DFT results

Within PET-OMAD-S (machine-learned potential), Cu2SnAs2 (I-42d) is found to have an energy of formation of 0.18 eV per atom.